Computed values

| Compound | Space group | Theory | Result |
|---|---|---|---|
| gallium orthovanadate | #13 | r2SCAN | ΔEf -2.31 eV/atom |
| strontium zirconium oxide (Sr2Zr7O16) | #2 | r2SCAN | volume 12.6 Å³/atom |